Simulation summary

According to rev-vdW-DF2//r2SCAN+rVV10, benzaldehyde adsorbed on α-cristobalite SiO2(101) with 2.4 OSiMe3 and 2.4 OH per nm² (coverage 0.61 per nm², intact) (remark: not checked against measurements; distant slab atoms move, so it may depend on the cell's size; one of several forms of this termination; at best metastable, as a reacted form is lower in r2SCAN+rVV10) has an adsorption energy E_ads (negative = exothermic) of -0.74 eV.
According to RPBE-D3//r2SCAN+rVV10, Hf(OiPr)4 adsorbed on Si(100)-(2×1), with one H on each dimer atom (associative (non-dissociative) adsorption at 0.42 nm⁻²) (remark: not checked against measurements; counts from the monomer, though the vapour can be largely dimers) has an adsorption energy E_ads (negative = exothermic) of -0.75 eV.